{"compound": "a-GeSiO4/4H-SiC interface", "method": "dielectric-dependent PBE0", "remark": "a learned potential made the glass", "calculated band-gap energy of the gate insulator [eV]": 8.215}
{"compound": "amorphous P2O5 on monolayer MoS2", "method": "dielectric-dependent PBE0", "remark": "a learned potential made the glass; this method failed its lab check", "calculated band-gap energy of the gate insulator [eV]": 8.908}
{"compound": "a-Nb0.9Si0.1O2.45/GaN interface", "method": "dielectric-dependent PBE0", "remark": "a learned potential made the glass", "calculated band-gap energy of the gate insulator [eV]": 5.219}
{"compound": "a-Al0.8Si0.2O1.6/Si3Ge interface", "method": "dielectric-dependent PBE0", "remark": "a learned potential made the glass; this method failed its lab check", "calculated band-gap energy of the gate insulator [eV]": 7.533}
{"compound": "a-Ta0.6Al0.4O1.8N0.2/4H-SiC interface", "method": "dielectric-dependent PBE0", "remark": "a learned potential made the glass", "calculated band-gap energy of the gate insulator [eV]": 5.456}
{"compound": "a-Si0.8Ta0.2O1.8N0.2/GaN interface", "method": "dielectric-dependent PBE0", "remark": "a learned potential made the glass", "calculated band-gap energy of the gate insulator [eV]": 7.415}
{"compound": "a-Al0.8Hf0.2O1.6/4H-SiC interface", "method": "dielectric-dependent PBE0", "remark": "a learned potential made the glass", "calculated band-gap energy of the gate insulator [eV]": 7.077}
{"compound": "amorphous Nb0.9Hf0.1O2.45 on Ge", "method": "dielectric-dependent PBE0", "remark": "a learned potential made the glass; this method failed its lab check", "calculated band-gap energy of the gate insulator [eV]": 5.354}